First-principles data

Task: estimate the r2SCAN+rVV10 result for the band of the rock of SiH2 bonded to Cl and Si (mixed with the motion of the slab's own bonds; one mode per cell) at the reacting site before the step SiH2Cl* → SiH* + HCl(g) (at two bonded surface atoms (Si-SiH2Cl and Si-H)) on otherwise H-terminated Si(110) (cell area 1.3 nm²).
Answer: share of the named motion in the band 67 %

Q: What does r2SCAN+rVV10 give for the band of the scissor of CH2 bonded to C and N (mixed with the antisymmetric deformation of CH3 bonded to N; the higher in wavenumber of 2 such; one mode per cell) at the reacting site before the step O-H* + O-Hf(NEtMe)3* → (O)2Hf(NEtMe)2* + HNEtMe (earlier: Hf(NEtMe)4 binds at O-H and loses NEtMe as HNEtMe) on a-SiO2 surface at a coverage of 4.1 OH/nm² (cell area 1.5 nm²) (remark: one small patch, and a learned potential made the glass)?
A: The share of the named motion in the band is 60 %.

Q: What does r2SCAN+rVV10 give for the band of the rock of CH3 bonded to C (mixed with the C-C stretch of CH3 bonded to C; N-C stretch of CH2 bonded to C and N; the 2nd highest in wavenumber of 3 such; 3 modes per cell) at the reacting site after the step N-H* + Hf(NEtMe)4 → N-Hf(NEtMe)3* + HNEtMe on AlN(10-10) passivated with one NH2 group on every outermost Al and one H atom on every outermost N (cell area 0.9 nm²) (remark: noisy force constants; the product may have lower forms)?
A: The share of the named motion in the band is 27 %.

Q: What does r2SCAN+rVV10 give for the band of the symmetric Hf-O stretch of O bonded to C and Hf (one mode per cell) at the reacting site after the step N-H* + Hf(OMe)4 → N-Hf(OMe)3* + MeOH on (0001)-oriented β-Si3N4 with 6.0 NH2 and 6.0 NH surface species per nm² (cell area 1.5 nm²) (remark: the product may have lower forms; less sure, as it couples to atoms that were held)?
A: The share of the named motion in the band is 47 %.